DFT results

When YIrPtGa2 (space group P4/nmm) is calculated with GGA-PBE, the formation energy is -0.85 eV per atom.
When iron(III) vanadate (space group I4_1md) is calculated with r2SCAN+U, the formation energy is -1.98 eV per atom. In experiments on FeVO4 (P-1), the formation enthalpy is -277.72 kcal/mol (298 K).
When K2BiTaO6 (space group P4/mbm) is calculated with r²SCAN, the formation energy is -2.07 eV per atom.
We ran r2SCAN+D4 on AgBiF5 (space group C2/c) and found that its formation energy is -2.01 eV per atom.
When Li2Fe3Ni9SiP6 (space group P-6) is calculated with r²SCAN, the formation energy is -0.59 eV per atom.
When caesium hexachloroniobate(V) (space group C2/c) is calculated with HSEsol, the formation energy is -1.65 eV per atom.
When hP16-tungsten triboride is calculated with r²SCAN, the formation energy is -0.30 eV per atom.
We ran GGA-PBE on TlLuS2 (space group R-3m) and found that its formation energy is -1.46 eV per atom.